Calculated properties

SSn (Pnma), ε_[001] = -1%, uniaxial / HSE06@PBE / calculated band gap: 0.89 eV [experiment: unstrained SSn (Pnma): band gap = 1.09 eV]
Cd₃Mg₂SSe₅Zn (P3m1) / RPBE / calculated band gap: 1.06 eV
ordered In₀.₅Al₀.₅N (P3m1) / PBE0@PBE / calculated band gap: 2.29 eV [experiment: In0.5Al0.5N (alloy, wurtzite, P63mc): optical gap = 2.56 eV (film, sputtered on sapphire, degenerate n-type 10^20-10^21 cm-3, Burstein-Moss shifted)]
Be₃Na₂S₄ (P6̄m2), under biaxial strain of +2.4% in the (0001) plane / PBE+D3 / calculated band gap: 2.54 eV
CuAu-ordered Ga₀.₅In₀.₅P (P4̄m2) / PBE / calculated band gap: 0.99 eV [experiment: Ga0.5In0.5P (phase not stated): band gap = 1.86 eV (lattice-matched to GaAs; varies with ordering)]
WMo3S8 (Cm), +1% uniaxial strain along [001] / HSE03 / calculated band gap: 1.15 eV
BaOPbS (R3m), +2% [0001] uniaxial strain, lateral dimensions fixed / PBE / calculated band gap: 1.95 eV
GaGdO₃ (R3c) / HSE06 / calculated band gap: 5.04 eV